CaFe2O4 [Cmcm]
functional: r2SCAN+U
formation energy from the elements: -2.17 eV atom⁻¹
measured: CaFe2O4 (Pnma): formation enthalpy = -363.37 kcal/mol (298 K)

hexagonal lithium titanium tantalum nitride (LiTi2Ta3N6) [P63/mcm, #193]
functional: r2SCAN
formation energy from the elements: -1.59 eV atom⁻¹

tetragonal Li2HfZrCo2Si2 [P-4m2, #115]
functional: r2SCAN
formation energy from the elements: -0.54 eV atom⁻¹

monoclinic magnesium zinc gallium selenide (Mg5Zn21Ga2Se28) [Cm, #8]
functional: r2SCANh
formation energy from the elements: -0.95 eV atom⁻¹

monoclinic KHf7NbC2N8 [Pm, #6]
functional: r2SCAN
formation energy from the elements: -1.56 eV atom⁻¹

tetragonal magnesium nickel oxide (Mg2NiO3) [P4/mmm, #123]
functional: HSE06
formation energy from the elements: -2.37 eV atom⁻¹

orthorhombic magnesium rhodium iridium oxide (MgRhIr2O8) [Immm, #71]
functional: r2SCAN
formation energy from the elements: -1.26 eV atom⁻¹

orthorhombic copper indium telluride (CuInTe2) [P212121, #19]
functional: r2SCAN+rVV10
formation energy from the elements: -0.27 eV atom⁻¹
measured: CuInTe2 (I-42d): formation enthalpy = -107.1 kJ/mol

triclinic SbB3Se6 [P-1, #2]
functional: r2SCAN+rVV10
formation energy from the elements: -0.16 eV atom⁻¹

trigonal tungsten molybdenum carbide (WMoC) [P31m, #157]
functional: r2SCAN
formation energy from the elements: -0.06 eV atom⁻¹

triclinic cesium thulium zirconium selenide (CsTmZrSe4) [P-1, #2]
functional: r2SCAN+rVV10
formation energy from the elements: -1.86 eV atom⁻¹

δ-CaTeO3
functional: r2SCAN+rVV10
formation energy from the elements: -2.13 eV atom⁻¹
measured: CaTeO3 (phase not stated): formation enthalpy = -2.328 eV/atom

hexagonal Hf8Hg3B4Bi5 [P-6m2, #187]
functional: r2SCAN+rVV10
formation energy from the elements: -0.46 eV atom⁻¹

tetragonal SrIr4PbGe2Si2 [P4/mmm, #123]
functional: r2SCAN
formation energy from the elements: -0.54 eV atom⁻¹

orthorhombic C [Immm, #71]
functional: r2SCAN+rVV10
formation energy from the elements: 0.43 eV atom⁻¹
measured: C (diamond, Fd-3m): formation enthalpy = 1.897 kJ/mol (298 K, from graphite)

orthorhombic indium aluminum antimonide (In2AlSb3) [Cmc21, #36]
functional: r2SCAN+rVV10
formation energy from the elements: -0.21 eV atom⁻¹

tetragonal intermetallic Ti2IrSn [I4/mmm, #139]
functional: PBEsol
formation energy from the elements: -0.56 eV atom⁻¹

monoclinic Sr2(AsO4)Cl [P21/c, #14]
functional: r2SCAN
formation energy from the elements: -2.50 eV atom⁻¹

rhombohedral yttrium copper sulfide (YCu5S4) [R3m, #160]
functional: r2SCAN
formation energy from the elements: -0.74 eV atom⁻¹

monoclinic Sr21B6N20 [Pm, #6]
functional: r2SCAN
formation energy from the elements: -1.00 eV atom⁻¹

trigonal Ti2BC [P-3m1, #164], no spin
functional: r2SCAN
formation energy from the elements: -0.94 eV atom⁻¹

hexagonal rubidium hafnium tantalum nitride (RbHf2TaN4) [P-6m2, #187]
functional: r2SCAN
formation energy from the elements: -1.46 eV atom⁻¹

orthorhombic PdSe2
functional: r2SCAN+rVV10
formation energy from the elements: -0.31 eV atom⁻¹

tetragonal Na2Ca3(BN2)2(CN2) [P42/nnm, #134]
functional: r2SCAN0
formation energy from the elements: -1.06 eV atom⁻¹